Computed values

GGA-PBEsol predicts that Ga₃Al₅N₇Sb (space group No. 156) has a mean density of states in a window of roughly ±0.4 eV centred on E_F of 0.083 states/eV per atom.
HSE06+D3(BJ) gives Sb₃Ga₃N₅As (space group No. 156) (at 2 GPa) a mean density of states in a window of roughly ±0.4 eV centred on E_F of 0.161 states/eV per atom.
vdW-DF-cx predicts that MnIr₄Ge₆ (space group No. 121) (on the lattice of MnCo4Ge6) has a mean density of states in a window of roughly ±0.4 eV centred on E_F of 0.258 states/eV per atom, a spin polarization near the Fermi level of -30.32 % and a maximum local spin moment of 3.804 μ_B.
rMS-RPBEl predicts that Ag2InSn (space group P21/m) has a mean density of states in a window of roughly ±0.4 eV centred on E_F of 0.348 states/eV per atom.
GGA-PBEsol gives MnPd₄ (space group No. 2) (+0.5% uniaxial strain along [010]) a mean density of states in a window of roughly ±0.4 eV centred on E_F of 1.088 states/eV per atom, a maximum local spin moment of 3.813 μ_B, a ΔE vs. the undeformed cell of 0.195 meV/atom and an axial stress under uniaxial loading (tensile positive) of 0.878 GPa.
r2SCAN+SOC gives SbTl₃ (space group No. 221) a mean density of states in a window of roughly ±0.4 eV centred on E_F of 0.459 states/eV per atom.
GGA-PBEsol gives Zr₁₀Cu₄InGa (space group No. 65) a mean density of states in a window of roughly ±0.4 eV centred on E_F of 0.857 states/eV per atom.
DFT-LDA predicts that Nb₂WSi₃C₆ (space group No. 156) has a mean density of states in a window of roughly ±0.4 eV centred on E_F of 0.392 states/eV per atom.
HSE predicts that BaSb4O6 (space group P4/mmm) (on the lattice of BaV4O6) has a mean density of states in a window of roughly ±0.4 eV centred on E_F of 0.134 states/eV per atom.
r2SCAN+rVV10 gives Nb3VAu2 (space group P1) a mean density of states in a window of roughly ±0.4 eV centred on E_F of 0.674 states/eV per atom and an energy relative to the Amm2 ordering of 9.250 meV/atom.
vdW-DF-cx predicts that MgZnCu₂N (space group No. 123) has a mean density of states in a window of roughly ±0.4 eV centred on E_F of 0.334 states/eV per atom.
GGA-PBEsol predicts that IrNi₃Cu₆Al₂ (space group No. 156) has a mean density of states in a window of roughly ±0.4 eV centred on E_F of 0.534 states/eV per atom.